Rb<sub>2</sub>NaAsBr<sub>2</sub>Cl<sub>4</sub> in I4/mmm by HSE06 → E<sub>form</sub> -1.43 eV atom⁻¹